First-principles data

1. α-AlF3(11-20), reaction Al(C2H5)2* + F* → Al vacancy + AlF(C2H5)2(g) at a top Al atom (originally bonded to 5 F), 1.39 nm² cell: rev-vdW-DF2//r2SCAN+rVV10 (remark: not checked against measurements; a state may be metastable) energy to desorb the etch product 2.29 eV
2. the reaction BBr2* → BBr* + Br* on Mo(111): harmonic transition-state theory on RPBE//rev-vdW-DF2 (remark: no saddle was found on the path; a reactant or product has no intact minimum; further bonds break past the saddle) decadic logarithm of the forward rate coefficient in s⁻¹ at 200 °C 13.0, decadic logarithm of the forward rate coefficient in s⁻¹ at 300 °C 13.1, decadic logarithm of the forward rate coefficient in s⁻¹ at 400 °C 13.1
3. m-zirconium dioxide, C_O-Ca_Zr pair, charge +4, at a 3-fold site of O, C1 symmetry, local vibrational mode: the highest of 4: PBEsol at r2SCAN's lattice (remark: its lab check passed, but had no case like this) mode frequency (harmonic) 1520 cm^-1
4. breaking of the Y-O bond by H3PO4(aq) in yttrium silicate modeled as the cluster Y(OH)2(H2O)-OSi(OH)3, plus 3 explicit H2O, etchant conc. 1 M, route beginning with attachment of the incoming group to the metal: ωB97M-V/SMD//B3LYP-D4 (remark: this method missed its lab check; the metal has fewer neighbors than in many solids, so may react far more easily than its film; the metal may hold too few waters; ωB97M-V's barriers on metals are below measured ones; forms with a further bridge, which can be much lower, were left out) contribution of the gas-phase electronic energy to Δ‡G at T = 25 °C 16.0 kJ/mol, continuum solvation component of the Gibbs free energy barrier at 25 °C 29.8 kJ/mol, ΔZPE term of the free-energy barrier ΔG‡ at 25 °C -4.5 kJ/mol, thermal enthalpy term ΔH‡_therm of the Gibbs energy of activation at 25 °C -1.9 kJ/mol
5. AlAs (F-43m) with Sn on 1.56% of the Al sites (3.4×10²⁰ cm⁻³), periodic array of neutral dopants, at the undoped r2SCAN lattice, no spin-orbit coupling: TASK on r2SCAN geometries (remark: not checked against measurements; dopant states pin the Fermi level, so the carrier count is an estimate) projection of the CBM state onto Sn 2.6 %, CBM spin splitting (minority − majority) 0.014 eV
6. Si0.5Ge0.5(100)-(2×1):H (one H per dimer atom), etch step (*Ge)(*Si)Si(OH)2 + H2O(g) + H2O(g) → (*Ge)Si(OH)3 + *SiH + H2O(g) (H2O breaking the Si-Si back bond, with a second H2O as the proton's relay; once the site has reacted with 1 H2O), Si site (starting bonds O 1.64, O 1.65, Si 2.36, Ge 2.41 Å) whose 2.36 Å bond is broken, cell area 1.22 nm²: HSE06-D3(BJ)//r2SCAN+rVV10 (remark: its k-points omit Γ, so the gap may be too wide; one random arrangement of the alloy) calculated band gap of the thin slab before the reaction step, including surface states 2.10 eV, E_HOMO − E_vac of the slab before reaction -5.18 eV, vacuum-aligned LUMO level of the starting slab -3.08 eV
7. gaseous W(CO)4(NMe3), name: tetracarbonyl(trimethylamine)tungsten: PBE0-D3(BJ)//ωB97X-D3(BJ) (remark: not checked against measurements) vertical ionization energy 7.35 eV, adiabatic ionisation energy to the rearranged cation 7.11 eV, EA_vert 0.90 eV, EA_adiab 1.29 eV, anion VDE 1.67 eV
8. (110) RuAl with 1.0 F nm⁻² on its terrace, etch step *Ru + *F → RuF(g) (the Ru is an adatom, and takes F from the terrace), 1.00 nm^2 surface supercell: RPBE//r2SCAN+rVV10 (remark: not checked against measurements; its electronic state is in doubt; r2SCAN+rVV10's magnetism here may be an artefact; the open-shell product is less sure) E_rxn to the isolated products 4.34 eV, energy change on desorption of the gaseous product 4.87 eV
9. amorphous GaZnO_x (Ga/Zn = 1/2), O atom (neighbours Ga at 1.84 Å (which has 4 O), Ga at 1.88 Å (4 O), Ga at 1.96 Å (5 O)), defect-free, melt-quenched sample 5, broadened by 1 eV, energy scale aligned to the experimental peak of ZnO: LAK with a full core hole on r2SCAN geometries (remark: not checked against measurements; a learned potential made the glass) peak absorption cross section at the oxygen K edge (1st peak out of 2) 1.34 Mb, peak absorption cross section at the oxygen K edge (2nd peak out of 2) 0.92 Mb
10. amorphous Ga-Zn oxide (Ga:Zn = 1:5), O atom (bonded to 4 Zn; 3.33 Å from the defect) at an O vacancy holding one H (charge -1; as H on metal; the missing O was bonded to 4 Zn; nearest metals Zn at 1.6 Å, Zn at 1.8 Å, Zn at 1.8 Å, Zn at 2.5 Å and Zn at 3.4 Å): HSE06 on r2SCAN geometries (remark: such values missed their lab check; a learned potential made the glass; metals trap two of the electrons, and in HSE06 such forms are almost never as stable as charge +1) C_Q(¹⁷O) 1.84 MHz
11. 4H-SiC(0001) surface functionalized with one OH at each top-layer Si site, N atom (in C6H18N3Ti; bonded to 2 C and Ti; one of 3 alike) of the adsorbed product of the step O-H* + Ti(NMe2)4 → O-Ti(NMe2)3* + HNMe2, adsorbate coverage of 1.02 per nm²: r2SCAN ΔSCF on r2SCAN+rVV10 geometries (remark: its lab check passed, but had no case like this; an idealized termination; the product may have lower forms) BE(N 1s) relative to E_vac of the surface prior to adsorption (single-line experimental calibration) 402.80 eV
12. decomposition CHCHCCC* → CHCHC* + C2* on CuAl(001) in its η2 phase (Al/Cu-terminated, axes b < c < a): harmonic transition-state theory on RPBE//rev-vdW-DF2 (remark: the surface itself rearranges) decadic logarithm of the forward rate coefficient in s⁻¹ at 200 °C -5.9, decadic logarithm of the forward rate coefficient in s⁻¹ at 300 °C -2.6, decadic logarithm of the forward rate coefficient in s⁻¹ at 400 °C -0.2, log10(k_rev/s⁻¹) at 300 °C, per site at unit coverages 5.6
13. amorphous InGaO_x (In/Ga = 2/1), O atom (bonded to 4 In at 2.15 to 2.36 Å), sample 4, generated by quenching, no defect introduced: LAK on r2SCAN geometries (remark: such values missed their lab check; a learned potential made the glass) C_Q(¹⁷O) 2.52 MHz
14. structurally amorphous Ru65Mo35, melt-quench model: DFT (PBEsol) (remark: a learned potential made the glass) volumetric mass density 11.5 g/cm³
15. GeSe2 in non-crystalline form, reaction Ge-Se + H2S → Ge-SH + H-Se of one molecule with one Ge-Se bond, transition state of the reaction at one 2.4 Å bond chosen for a low-energy saddle point, where the Ge under attack has 4 Se neighbours and the leaving Se has 2 Ge, its other bond lying at 81° to this one: r2SCAN+rVV10 (remark: a learned potential made the glass) imaginary frequency (rest of the glass fixed) 188 cm^-1, Ge(attacked)–Se(leaving) distance 3.01 Å, distance from the molecule-derived S to the attacked Ge site 2.47 Å, distance between the attacking molecule's sulfur and the transferring hydrogen 1.47 Å, distance between the leaving Se and the transferred H 1.99 Å
16. gaseous SbCl, name: antimony monochloride: binary-encounter-Bethe (BEB) theory on G0W0 levels//ωB97X-D3(BJ) (remark: not checked against measurements) 70 eV total electron ionisation (EI) cross-section 8.47 Å², 100 eV total electron ionisation (EI) cross-section 7.76 Å², 200 eV total electron ionisation (EI) cross-section 5.65 Å², 500 eV total electron ionisation (EI) cross-section 3.10 Å², 1000 eV total electron ionisation (EI) cross-section 1.82 Å²
17. Ru at the Σ9 (221)[1-10] symmetric tilt grain boundary in fcc Ir, substituting for Ir 0.6 Å from the boundary plane, one solute atom per 0.89 nm²: DFT (r2SCAN) (remark: this method missed its lab check) solute binding energy relative to a substitutional site in bulk Ir, negative if bound 0.19 eV
18. all-amorphous SiO2-on-InGaZnO4 stack, Ga atom (bonded to 4 O at 1.82 to 1.90 Å; 3.8 Å from the defect's centre; 2.8 Å into the amorphous InGaZnO4 from the interface) at interstitial O (charge 0; 6.2 Å into the amorphous InGaZnO4 from the interface) in a stack: PBEsol ΔSCF on HSE06 geometries (remark: atoms' shifts narrowly missed their lab check; one small model of the interface; includes a wider rearrangement of the stack; atoms move off their sites) Ga 2p BE shift vs. the same atom without the defect -0.01 eV, initial-state term of ΔEB(Ga 2p) relative to the same atom in the defect-free model -0.01 eV, final-state (screening) contribution to the Ga 2p binding energy shift relative to the same atom in the defect-free structure 0.00 eV
19. amorphous GaZnO_x (Ga/Zn = 5/1), O atom (neighbours Ga at 1.86 Å (which has 4 O), Ga at 1.89 Å (3 O), Ga at 2.15 Å (5 O); 3.18 Å from the defect) at an O vacancy holding one H (charge -1; as H on metal; the missing O was bonded to 3 Ga and 1 Zn; nearest metals Ga at 1.6 Å, Ga at 1.7 Å, Ga at 2.3 Å, Zn at 2.6 Å and Ga at 3.4 Å): r2SCAN ΔSCF (remark: not checked against measurements; a learned potential made the glass; metals trap two of the electrons; without the cell's charged background, about 0.2 eV higher per unit of positive charge) core-electron binding energy shift ΔCEBE of O 1s from the O mean in the defect-free film -0.89 eV
20. CHCHCHCHC* + O* → CCHCHCHC* + OH* on Pt(111): RPBE//rev-vdW-DF2 (remark: not checked against measurements) ΔEr (each adsorbed species calculated separately) -0.48 eV
21. non-crystalline Al2O3 carrying 7.2 fluorine atoms per nm² of surface, surface Al atom (bonded to F and 3 O, and to C of the adsorbate; 1.4 Å below the adsorbate-free surface's top heavy atom) beside intact adsorbed GaEt3, adsorbate coverage of 0.90 per nm²: r2SCAN ΔSCF on r2SCAN+rVV10 geometries (remark: its lab check passed, but had no case like this; one small patch, and a learned potential made the glass; the surface is metastable, as it has a lower form; its calibration, in a metal, may not carry over; a bond of the surface opens) BE(Al 2p3/2) relative to E_vac of the surface prior to adsorption (single-line experimental calibration) 81.68 eV
22. thulium-doped tetragonal ZrO2 (space group P42/nmc) with Tm on 6.25% of its cation sites and compensating vacancies on 1.56% of its O sites, cell and ions relaxed to zero stress, single Zr30Tm2O63 SQS cell: hybrid DFT (HSE06) (remark: not checked against measurements; 4f levels left out) calculated band gap (counting any defect levels) 5.67 eV
23. Si (silicon) in Fd-3m, 90° Shockley partial dislocation with an He interstitial, Burgers vector 1/6⟨112⟩, line along ⟨110⟩, glide plane (111), core structure: glide set, with the double-period reconstruction, one defect per 15.4 Å of line: DFT (r2SCAN) (remark: this method missed its lab check) binding energy to the dislocation in charge state 0 (positive = attractive) 0.56 eV
24. rhombohedral LaAlO3 in R-3c, Fe on Al's site: r2SCAN with HSE06 band edges (remark: less sure for a partly filled d or f shell; r2SCAN misplaces the host's 4f levels; the host's gap may be too narrow; this method missed its lab check) transition level ε(0/-) measured from the VBM 3.89 eV, transition level ε(0/-) measured down from the CBM 1.42 eV
25. non-crystalline InGaZnO4 with OH, rearranged, then with added HF at an areal density of 5.2 nm⁻², recoil ejection of F from the surface, F knocked outward at 0° to the surface normal, starting 0.69 Å below the highest atom, 1 F-Zn bond to the substrate, 1.16 nm² supercell at 0 K: r2SCAN molecular dynamics (remark: not checked against measurements; a learned potential made the glass) estimated outward translational energy of the desorbed F atom after a recoil of 8.783 eV 2.63 eV
26. amorphous GaZnO_x (Ga/Zn = 1/1), O atom (neighbours Ga at 1.93 Å (which has 5 O), Ga at 1.95 Å (4 O), Zn at 2.01 Å (4 O), Zn at 2.22 Å (4 O); 2.64 Å from the defect) at an O vacancy (charge 0; the missing O was bonded to 1 Ga and 3 Zn; nearest metals Zn at 1.4 Å, Zn at 1.8 Å, Zn at 2.1 Å, Ga at 2.2 Å and Ga at 3.5 Å): r2SCAN with half a core hole (remark: such values missed their lab check; a learned potential made the glass) O K-edge XANES onset shift (same atom, with defect minus without) -0.36 eV, defect-induced shift of the same atom's O K-edge absorption centroid -0.21 eV
27. hafnon (hafnium orthosilicate), F_O-La_Hf pair, charge 0, Cs symmetry, atom: the defect's F, with 1 Si, 1 La and 1 Hf as neighbours: DFT (r2SCAN) on-site force constant along the stiffest axis (all other atoms fixed) 33.0 eV/Å², self-force constant along the middle principal axis with the rest of the lattice frozen 6.19 eV/Å², lowest eigenvalue of the single-atom Hessian (all other atoms frozen) 2.65 eV/Å²
28. the reaction TaHCp2* → TaH(Cp)* + (Cp)* on N-terminated ε-TaN(10-11): rev-vdW-DF2 (remark: this method missed its lab check; an adsorbate's ring lies on the surface, and has nearly left its metal) forward barrier Ea,fwd, referenced to the adsorbed reactant 0.54 eV
29. amorphous In-Zn oxide (In:Zn = 2:1), O atom (bonded to 2 In and 2 Zn; 2.73 Å from the defect) at interstitial H (charge +1; as a hydroxyl; nearest metals In at 2.6 Å, In at 2.7 Å, In at 2.8 Å, In at 2.9 Å and In at 3.0 Å): DFT (r2SCAN) (remark: not checked against measurements; a learned potential made the glass; without the cell's charged background, about 0.2 eV higher per unit of positive charge; with the core hole its sign may differ) initial-state contribution to the O 1s binding energy shift from the average over O atoms in the defect-free film -0.15 eV, initial-state O 1s core-level binding energy shift relative to the same atom in the defect-free structure -0.02 eV
30. a-InGaZnO (In:Ga:Zn = 3:1:2), 18 O atoms (those within 4 Å of the defect) at an O vacancy holding two H (charge 0; as two H on metals; the missing O was bonded to 1 In and 2 Zn; nearest metals Zn at 2.0 Å, In at 2.0 Å, Zn at 2.3 Å, In at 3.2 Å and Ga at 3.5 Å): DFT (r2SCAN) (remark: not checked against measurements; a learned potential made the glass) initial-state contribution to the mean oxygen 1s binding-energy shift from the same atoms in the absence of the defect 0.01 eV
31. a 2-atom Nb cluster on bare ZrN(100), lowest form found, unreacted with the surface: DFT (PBEsol) (remark: the same calculation in r2SCAN+rVV10 missed its lab check; the program warned about an electronic state) binding energy per atom relative to free atoms (positive = bound) 5.70 eV
32. AlSc in Pm-3m, vacancy-mediated Ir diffusion, Sc-site species + V_Sc pair, chemical-potential range cut off by elemental precipitation or spontaneous vacancies, stability against other compounds not imposed: DFT (r2SCAN) (remark: this method missed its lab check; may not be converged with the cell's size; diffusion in real samples may be far faster) activation energy for diffusion including vacancy formation in the scandium-rich limit 2.48 eV, activation energy for diffusion including vacancy formation in the aluminum-rich limit 1.50 eV